DFT results

Hf4Zr2Sn3N4 [P3m1] was studied in r2SCAN meta-GGA, where its net magnetization equals 0.00 Bohr magnetons per atom.
Within r2SCAN+U ΔSCF, scaled to measurement, CaAl2SiO6 [#5] is found to have an estimated position of the lowest-energy 4f–5d absorption of trivalent cerium of 3.57 eV.
Within r2SCAN meta-GGA, SmRu2Si2 [Pnma] is found to have a bulk modulus of 164 GPa.
Within r2SCAN+rVV10, CaPbS2 [Fd-3m] is found to have a formation energy from the elements of -1.55 eV/atom.
The (113) surface of CaAu3Ga4 [#123] was studied in r2SCAN+rVV10, where its work function Φ equals 4.05 eV.
LiB38N38 [#147] was studied in r2SCAN+rVV10, where its formation energy from the elements equals -1.37 eV/atom.
calcium pyroniobate [#227] was studied in HSE06 hybrid DFT, where its computed bandgap equals 2.93 eV. Experiment gives Ca2Nb2O7 (phase not stated) a band gap of 4.3 eV (powder).
BaLaAlTiO6 [#99] was studied in r2SCAN meta-GGA, where its density ρ equals 6.26 g/cm³, its ΔE vs. competing phases equals 32 meV atom⁻¹ and its atomization energy per atom equals 6.60 eV/atom.